Calculated properties

Formula; Symmetry; System; Method; Result; lab value
2H-tungsten disulfide; -; -; r²SCAN+rVV10; bulk modulus 58 GPa; bulk modulus 61 GPa
Cs5KTi2O7; P-1; -; r²SCAN; bulk modulus 34 GPa; -
α-ThSi2-type calcium disilicide; -; -; r²SCAN; "density 2.61 g/cm³; cohesive energy 4.21 eV/atom; states at Fermi level 0.252 per eV per atom"; density 2.58 g/cm³ (α-ThSi2 type, high-pressure high-temperature synthesised form, X-ray diffraction)
KBa2CrNbReO9; P63/mmc; -; r²SCAN+DMFT at 600 K; "resistivity's change with a tenth of the assumed scattering rate 40 %; paramagnet's electronic thermal conductivity at 600 K by DMFT 0.8 W/(m K); paramagnet's power factor at 600 K by DMFT 1.1 μW/(cm K²)"; -
MnTi2O5; Cmcm; -; HSE06, on the structure from r²SCAN+U; electronic permittivity in HSE06 4.81; -
BP (boron phosphide); R3m; -; r²SCAN+rVV10, from the elastic constants; "longitudinal sound speed of a polycrystal 11.64 km/s; shear sound speed of a polycrystal 7.64 km/s; Debye temperature from the elastic constants 1098 K"; BP (F-43m): Debye temperature 982 K
NbAs2 (niobium diarsenide); C2/m; (40-1) facet; r²SCAN; surface energy 1.4 J/m2; -
Cs2NaCoPd3Te6; R-3m; -; r²SCAN; calculated band gap 0.9 eV; -
Sc4GeAs3; Cmmm; spin-orbit: if heavy; r²SCAN; resistivity at 300 K of a square wire 8 nm wide in r2SCAN, with any correction for spin-orbit coupling 42.8 μΩ cm; -
CuInP2Se6; P-31c; -; r²SCAN with the gap of HSE06, with independent particles; "highest principal long-wave refractive index 3.10; energy of the single oscillator that stands for its dispersion 4.3 eV"; -
CuCdO2; P4/mmm; -; r²SCAN+U; volume 11 Å³/atom; -
KAgTa2Si4O14; Cmm2; -; r²SCAN; formation energy -2.8 eV/atom; -
Cu4InB6Se6; R-3; (10-11) surface; r²SCAN; ionization energy 5.1 eV; -
CuAuGa2Te4; I-4; temperature: 300; Boltzmann equation in PET-OMat, on a structure that the potential relaxed and DFT didn't; "share of the lattice thermal conductivity that is tunnelling between modes at 300 K by the Boltzmann equation in a learned potential 7.07 %; share of the heat-carrying phonons' scattering that is by four-phonon collisions at 300 K by the Boltzmann equation in a learned potential 22.2 %; free path beyond which half of the heat is carried at 300 K by the Boltzmann equation in a learned potential 33.4 nm; lattice thermal conductivity along a at 300 K by the Boltzmann equation in a learned potential 1.28 W/(m K); lattice thermal conductivity along b at 300 K by the Boltzmann equation in a learned potential 1.28 W/(m K); lattice thermal conductivity along c at 300 K by the Boltzmann equation in a learned potential 1.18 W/(m K)"; -
Y2Ge2O7 (yttrium pyrogermanate); C2/m; (132) facet; r²SCAN+rVV10; surface energy 1.3 J/m2; -
MgNiSc3N4; Cmcm; -; r²SCAN; volume 12 Å³/atom; -
ScZr4Os5; C2/m; -; r²SCAN; "shear modulus 109 GPa; Young's modulus 278 GPa"; -
Co3Ni2Pt3Cu; C2; -; r²SCAN; "largest atomic moment 2.14 μB; magnetisation 0.88 T; size of the spin polarisation at Fermi level 57 %; lead of parallel spins over the best other order 74 meV per magnetic atom"; -
CoBe4Si; F-43m; -; r²SCAN; "density 4.08 g/cm³; energy above competing phases 27 meV/atom; cohesive energy 4.24 eV/atom; states at Fermi level 0.27 per eV per atom"; -
2H-tungsten diselenide; -; -; r²SCAN; "calculated Kane energy of the transition across the least direct gap 3.09 eV; calculated height of the onset of absorption above the band gap 0.52 eV"; -
NiMn2O4; P4122; -; r²SCAN+U; bulk modulus 179 GPa; NiMn2O4 (Fd-3m): bulk modulus 206 GPa
NiP (nickel monophosphide); Fm-3m; (310) facet, spin polarization neglected; r²SCAN; work function 5.1 eV; -
KIr2O4; P2_1/m; double counting: fixed, bands: r2scan, kelvin: 600; r²SCAN+DMFT at 600 K with a fixed double counting; resistivity's change with a tenth of the assumed scattering rate 75 %; -
Hf2Zr3AlSi2N; C2/c; -; phonons alone in r²SCAN, at 300 K; mean free path of electrons at 300 K in r2SCAN 3.8 nm; -